First-principles data

tetragonal Pt4AgCu5 in P4/mmm, #123
functional: PBEsol
average volume per atom: 13.4 Å³ per atom

orthorhombic V7Ru5 in Cmmm, #65, (010)-oriented surface, 6.3 Å thick film
functional: r²SCAN
vacuum work function: 4.77 eV